{"formula": "trigonal divanadium nitride", "sg": "P3̄1m", "case": "N-site Cd, lowest-energy inequivalent site", "xc": "RPBE on r²SCAN geometries", "remark": "not checked against measurements", "heat of solution of cadmium (references: bulk Cd, N₂) [eV]": 8.83}
{"formula": "c-boron nitride", "case": "B-site vanadium, charge -1, spin 3/2, about C3v symmetry, nucleus: N with 4 B at 1.53 to 1.57 Å, 4.03 Å from the atom with the most spin, mean of 3 alike", "xc": "DD-PBE0 on HSE06 geometries", "isotropic hyperfine parameter A_iso of ¹⁴N [MHz]": 4.29, "¹⁴N anisotropic hyperfine constant b (A∥ = a + 2b) [MHz]": 0.17, "¹⁴N NQCC [MHz]": -0.53, "spin-up minus spin-down electron count in the atom's Voronoi cell [electrons]": 0.009}
{"formula": "densified amorphous SiO2", "case": "reaction Si-O + H2 → Si-H + H-O of one molecule with one Si-O bond, at one 1.61 Å bond picked as typical, with the attacked Si bonded to 4 O, and the leaving O to 2 Si at an angle of 142° to the bond", "xc": "rev-vdW-DF2 on r²SCAN+rVV10 geometries", "remark": "not checked against measurements; the glass is a bond-switching model", "energy of the molecular precursor state relative to the gas-phase molecule plus the empty glass [eV]": 0.08}
{"formula": "reaction Ir(Me-amd)(CO)₂* → Ir(CH₃NC(CH₃)NCH₂)(CO)₂* + H* on Ir(111) precovered with 5.6 NH per nm²", "case": "1.61 nm² cell, Me-amd: N,N'-dimethylacetamidinate", "xc": "r²SCAN+rVV10//rev-vdW-DF2", "remark": "the same calculation in rev-vdW-DF2 missed its lab check on clean surfaces' barriers; the layer has a lower arrangement that the search missed; the layer rearranges into a higher form than its reference, and a lower one may exist; the search may have missed a lower arrangement of the layer", "Ea from the adsorbed reactant [eV]": 0.88, "ETS relative to the gas-phase reactant [eV]": -2.25, "TS energy shift, covered minus clean surface, gas-referenced [eV]": 1.31}
{"formula": "AlH₂(N(CH₃)₃)* → AlH₂* + N(CH₃)₃* on the Al-terminated NiAl(100) surface", "xc": "harmonic transition-state theory on rev-vdW-DF2", "remark": "this method missed its lab check on barriers; only an estimate, as no saddle converged", "lg(k_fwd/s⁻¹) at 200 °C": 4.5, "lg(k_fwd/s⁻¹) at 300 °C": 6.0, "lg(k_fwd/s⁻¹) at 400 °C": 7.1, "log10 of the reverse reaction rate per site in s⁻¹ at unit coverages and 300 °C": 5.9}
{"formula": "4H-carborundum", "case": "C self-interstitial paired with Si-site vanadium, 4H polytype, charge +2, spin 1/2, on the quasi-cubic site of Si, about Cs symmetry, nucleus: C with 1 C at 1.46 Å, 3 Si at 1.91 to 2.17 Å and 1 V at 2.13 Å, 2.13 Å from the atom with the most spin", "xc": "PBEsol on HSE06 geometries", "A_iso(¹³C) [MHz]": -6.39, "anisotropic ¹³C HFC A_aniso (A∥ = A_iso + 2A_aniso) [MHz]": 6.67, "spin-up minus spin-down electron count in the atom's Voronoi cell [electrons]": 0.067}
{"formula": "a Si vacancy near the interface of SiO2 on Si(001) (model 3)", "case": "4.9 Å into the Si from interface 1, at a site bonded to 4 Si", "xc": "HISS", "remark": "one site in one model; one charge is only metastable; the same calculation in HSE06 missed its lab check", "+2/+1 trap level above the silicon valence band edge [eV]": -0.19}
{"formula": "cubic hafnium(IV) carbide", "sg": "Fm3̄m", "case": "tensile loading in the [111] direction, uniaxial stress state", "xc": "DFT-r2SCAN", "remark": "past the first instability in r2SCAN", "lateral strain ε_lat parallel to [11̄0] at 32.5% axial extension [%]": -4.0, "lateral strain ε_lat parallel to [11̄0] at 35% axial extension [%]": -4.3, "lateral strain ε_lat parallel to [11̄0] at 37.5% axial extension [%]": -4.7, "lateral strain ε_lat parallel to [11̄0] at 40% axial extension [%]": -5.1}
{"formula": "rhombohedral lanthanum aluminium oxide", "sg": "R3̄c", "case": "interstitial H atom paired with Al-site Mg, charge -2, C1 symmetry, local vibrational mode: the 2nd highest of 3", "xc": "RPBE at r²SCAN's lattice", "remark": "may depend on the cell's size and k-points", "ω_harm [cm-1]": 1114}
{"formula": "cubic diindium trioxide", "case": "In-site Re, In site with 6 O ligands, mean bond length 2.18 Å, net spin moment 2 μB when the charge is +2 and 3 μB when it is +1, metastable geometry at charge +2", "xc": "DFT-r2SCAN", "remark": "such energies were too low in their lab check", "Franck-Condon photoionization energy for electron release from charge +1 [eV]": 1.21}
{"formula": "sublimation Yb2(dme)2(C3HF6O)6(s) → Yb2(dme)2(C3HF6O)6(g) (C3HF6O has SMILES [O-]C(C(F)(F)F)C(F)(F)F)", "case": "P21/c molecular crystal, primitive cell of 2 formula units, disorder represented by an ordered model", "xc": "r²SCAN+rVV10//rev-vdW-DF2", "remark": "the same calculation in rev-vdW-DF2 missed its lab check on differences between like compounds", "electronic sublimation energy (no vibrational corrections) [kJ/mol]": 217.4, "Δ_subH at 298 K (approximated by static Δ_subE − 2RT) [kJ/mol]": 212.5}
{"formula": "Mg diffusion along the symmetric tilt grain boundary of hcp Ru with boundary plane (112̄2) and tilt axis [11̄00]", "xc": "RPBE", "remark": "the same calculation in r2SCAN missed its lab check", "Em of the substitutional Mg–Ru vacancy pair along [11̄00] [eV]": 2.11, "Em of the substitutional Mg–Ru vacancy pair along [112̄3̄] [eV]": 1.61}
{"formula": "theta-aluminum(III) oxide", "sg": "C2/m", "case": "Pt diffusing interstitially, path: the lowest for long-range travel along one line, charge +2", "xc": "DFT-HSE06", "remark": "not checked against measurements", "barrier height for migration [eV]": 1.12}
{"formula": "an O vacancy with added 2 H near the interface of amorphous Al2O3 on amorphous SiO2", "case": "2.6 Å into the amorphous Al2O3 from interface 1", "xc": "DFT-HSE06", "remark": "one site in one model; the passivant doesn't stay bonded at the defect; includes a wider rearrangement of the stack; this method missed its lab check", "(+2/0) charge transition level above the VBM of amorphous Al₂O₃ [eV]": 3.21}
{"formula": "cubic gallium monophosphide", "case": "Ga-site Mg paired with Ga-site Cd, ground-state configuration in each charge state", "xc": "DFT-r2SCAN", "remark": "the pair may not be bound; not checked against measurements", "lowest principal value of the elastic dipole tensor for q = -2, EF = E_VBM (positive = expansive) [eV]": 8.1, "middle eigenvalue of the elastic dipole tensor, charge state -2, EF at the valence band maximum (positive for lattice expansion) [eV]": 9.1, "elastic dipole tensor, max. principal value (q = -2, EF at VBM, > 0 for expansion) [eV]": 9.8}
{"formula": "MoSi2", "sg": "P6222", "case": "C40 structure, in tension along [2-1-10], other stresses relaxed", "xc": "DFT-r2SCAN", "remark": "treated as a metal, though r2SCAN gives it a small gap", "lateral strain ε_lat parallel to [0001] at 15% axial extension [%]": -3.8, "lateral strain ε_lat parallel to [0001] at 17.5% axial extension [%]": -4.5, "lateral strain ε_lat parallel to [0001] at 20% axial extension [%]": -5.3, "lateral strain ε_lat parallel to [0001] at 22.5% axial extension [%]": -6.2}
{"formula": "Ge(100)-(2×1), with one H on each dimer atom", "case": "reaction Ge-H* + AlMe3 → Ge-Me* + AlHMe2 (ligand's swap with surface hydrogen), 1.28 nm² cell", "xc": "transition-state theory on r²SCAN+rVV10", "remark": "not checked against measurements", "log10 of the rate constant in s⁻¹ from the adsorbed state at 300 °C": 3.0, "log10 of the rate constant in s⁻¹ from the adsorbed state at 400 °C": 4.3}
{"formula": "gas-phase reaction Ru(cyclo[CHCHCHCHN])(EtCp) + Si(CH3)(OSiH3)3 → Ru(cyclo[CHCHCHCHN])(CH3) + Si(OSiH3)3(cyclo[C(CH2CH3)CHCHCHCH])", "case": "second reactant: a molecular model of a methyl; surface modeled: a low-k organosilicate", "xc": "transition-state theory with Eckart tunneling on PW6B95-D3(BJ)//ωB97X-D3(BJ)", "remark": "not checked against measurements", "common logarithm of the high-pressure limiting rate coefficient in cm³ molecule⁻¹ s⁻¹ at 100 °C": -61.2, "common logarithm of the high-pressure limiting rate coefficient in cm³ molecule⁻¹ s⁻¹ at 200 °C": -51.8, "common logarithm of the high-pressure limiting rate coefficient in cm³ molecule⁻¹ s⁻¹ at 300 °C": -45.7, "common logarithm of the high-pressure limiting rate coefficient in cm³ molecule⁻¹ s⁻¹ at 400 °C": -41.4}
{"formula": "rutile-type TiO₂", "case": "monodomain P1 phase at 0 K, epitaxially strained in the (101) plane to match SnO₂, ideal rutile parent axes, fixed-strain conditions", "xc": "r²SCAN+rVV10 with PBEsol's Born charges and ε∞", "remark": "this method missed its lab check; functionals disagree on how polar it is; the cell is polar, so this may be a frozen ferroelectric's response; undoped rutile TiO2 comes out much too soft", "average static permittivity ⟨εs⟩": 139, "static dielectric constant perpendicular to the film": 122, "static κ along the a axis": 109, "b-axis static k value": 102, "static dielectric tensor component εcc": 206}
{"formula": "amorphous ternary oxide containing indium and zinc in a mole ratio of 1 to 2", "case": "Zn atom (bonded to 4 O; to 3 O without the defect; 3.73 Å from the defect) at an O vacancy holding two H (charge 0; as two H on metals; the missing O was bonded to 2 In and 1 Zn; nearest metals Zn at 1.8 Å, In at 1.9 Å, In at 2.4 Å, In at 3.1 Å and Zn at 3.6 Å)", "xc": "LAK on r²SCAN geometries", "remark": "such values missed their lab check; a learned potential made the glass", "electric quadrupole interaction constant C_Q(⁶⁷Zn) [MHz]": 45.7}
{"formula": "Cu interstitial defect near the interface between SiO₂ and the underlying Si₃N₄", "case": "0.5 Å into the amorphous SiO2 from interface 2, bonded to 2 N + 2 O at charge +2, bonded to 1 N + 1 O + 2 Si at charge -1", "xc": "DFT-HSE06", "remark": "one site in one model; its depth differs with its charge", "total spin moment in charge state +1 [μB]": 0.00, "distance from the Cu atom to its nearest bonded neighbor, O, in the +1 charge state [angstrom]": 1.965, "IAO charge of the Cu atom, charge state +1 [e]": 0.74}
{"formula": "the gas-phase protolysis Ta(CH3O)2Cl3 + CH3OH → Ta(CH3O)3Cl2 + HCl", "xc": "ωB97X-D3(BJ)", "r(Ta–Cl) of the reacting bond in the first reactant [angstrom]": 2.30, "first-reactant Mayer bond order for the Ta–Cl bond that undergoes reaction": 1.12, "q(Ta) (Hirshfeld, reactant 1) [e]": 0.69, "internuclear distance of the reacting H–O bond in the second reactant [angstrom]": 0.96, "Mayer bond order (MBO) of the reactive H–O bond in the second reactant": 0.98}
{"formula": "a bilayer of MoSiGeN4 (N-Ge-N-Mo-N-Si-N from the bottom) on MoSiGeN4 (N-Si-N-Mo-N-Ge-N from the bottom) midway between AbBcBbA BcCaCcB and AbBcBbA CaAbAaC stacking", "case": "sites lettered from the bottom, anions in capitals", "xc": "optB86b-vdW", "remark": "not checked against measurements", "E − E(AbBcBbA BcCaCcB) [meV per unit cell]": 12.75, "van der Waals gap (distance between facing atomic planes) [angstrom]": 2.961}
{"formula": "hexagonal lanthanum sesquioxide", "sg": "P3̄m1", "case": "La-site Sn, charge -2, spin 1/2, about C1 symmetry, nucleus: O with 5 La at 2.40 to 2.83 Å, 3.41 Å from the atom with the most spin", "xc": "DFT-HSE06", "remark": "this charge is never the stable one", "¹⁷O HFC principal value Aii (lowest in magnitude) [MHz]": -6.16, "¹⁷O A-tensor eigenvalue of intermediate magnitude [MHz]": -6.22, "largest-magnitude principal value of the ¹⁷O hyperfine tensor [MHz]": -12.6, "core contribution to the ¹⁷O Fermi contact term [MHz]": 1.71}